- tetragonal V2Pt in I4/mmm: DFT-PBE E_f -0.3 eV atom⁻¹
- ZrMn2Fe4Al6 in Immm: DFT (r2SCAN) E_f -0.3 eV atom⁻¹
- tetragonal CsCuZnTe2 in I-4m2: DFT-PBE E_f -0.5 eV atom⁻¹
- Sr2CuPdO4 in P21/m: DFT (r2SCAN) E_f -1.9 eV atom⁻¹
- KCuFeSe2 in I-4m2: DFT (r2SCAN) E_f -0.7 eV atom⁻¹
- Gd2Ni2Pb in P4/mbm: DFT (r2SCAN) E_f -0.4 eV atom⁻¹
- tetragonal V4W3Ir5 in P4/mmm: DFT (r2SCAN) E_f -0.3 eV atom⁻¹
- tetragonal KNa4CuO3 in P4mm: DFT (r2SCAN) E_f -1.3 eV atom⁻¹
- tetragonal tungsten oxydichloride in P4_2/mcm: r²SCAN+U E_f -1.4 eV atom⁻¹; vs experimental value: WOCl2 (phase not stated): formation enthalpy -648 kJ/mol, or -1.68 eV/atom (298 K)
- hexagonal YTiB4 in P6/mmm: DFT (r2SCAN) E_f -0.8 eV atom⁻¹
- tetragonal Na10Mn13P12 in P4mm: DFT (r2SCAN) E_f -0.7 eV atom⁻¹
- orthorhombic HfNbPt2 in Amm2: DFT (r2SCAN) E_f -0.9 eV atom⁻¹
- trigonal K2BaGe4 in P3m1: DFT (r2SCAN) E_f -0.3 eV atom⁻¹
- tetragonal CaBeSiO4 in I-4: hybrid DFT (HSE06) E_f -3.0 eV atom⁻¹
- MnFeScO4 in P-4m2: DFT (r2SCAN) E_f -2.5 eV atom⁻¹
- tetragonal LaOsPH in P4/nmm: DFT (r2SCAN) E_f -0.9 eV atom⁻¹
- kuznetsovite (Hg3(AsO4)Cl): DFT (r2SCAN) E_f -0.9 eV atom⁻¹
- La3SiBi2 in C2/m: DFT (r2SCAN) E_f -1.0 eV atom⁻¹
- monoclinic K3ErO3 in C2/m: DFT (r2SCAN) E_f -2.2 eV atom⁻¹
- calcite LuBO3 in R-3c: r²SCAN0 E_f -3.4 eV atom⁻¹
- monoclinic CsRbO in P2_1/m: r²SCAN+rVV10 E_f -1.1 eV atom⁻¹
- tetragonal Ba2CoTaO6 in I4/mmm: r²SCAN+U E_f -2.8 eV atom⁻¹
- orthorhombic La2FeGe6 in Amm2: DFT (r2SCAN) E_f -0.4 eV atom⁻¹
- NiAl in P213: DFT (r2SCAN) E_f -0.6 eV atom⁻¹; vs experimental value: NiAl (β, Pm-3m): formation enthalpy -118.5 kJ/mol, or -0.6141 eV/atom
- monoclinic CaV2O4 in P2_1/m: DFT (r2SCAN) E_f -2.9 eV atom⁻¹
- monoclinic Na2SrMnV2O8 in P2_1/c: DFT (r2SCAN) E_f -2.6 eV atom⁻¹
- rhombohedral Ra2BiTaO6 in R-3m: hybrid DFT (HSE06) E_f -2.5 eV atom⁻¹
- tetragonal LuAgMo2O8 in I-4: r²SCANh E_f -2.3 eV atom⁻¹
- rhombohedral Ni3Te2S2 in R-3m: DFT (r2SCAN) E_f -0.2 eV atom⁻¹
- orthorhombic K2SrSn4 in Cmcm: DFT-PBE E_f -0.3 eV atom⁻¹
- orthorhombic Cr2SbPSe6 in Pmn2_1: DFT-PBE E_f -0.3 eV atom⁻¹
- tetragonal Fe5Co2P in I4/mmm: DFT (r2SCAN) E_f -0.1 eV atom⁻¹